Simulation summary

With DFT (LDA), we obtain for monoclinic ZrBr$_{2}$Cl$_{2}$ (P2, no. 3) (remark: doubtful: it includes the strain energy of another functional's geometry) an energy relative to the composition-weighted average of ZrCl$_{4}$ and ZrBr$_{4}$ in their P2/c forms of 2.549 meV/atom.
Calculations on triclinic ordered ZrBr$_{2.5}$Cl$_{1.5}$ (P1, no. 1) with PBE+D3(BJ) yield an energy relative to the composition-weighted average of ZrCl$_{4}$ and ZrBr$_{4}$ in their P2/c forms of 2.618 meV/atom.
Calculations on triclinic ordered ZrBr$_{1.5}$Cl$_{2.5}$ (P1, no. 1) with PBE+D3(BJ) yield an energy relative to the composition-weighted average of ZrCl$_{4}$ and ZrBr$_{4}$ in their P2/c forms of 2.685 meV/atom.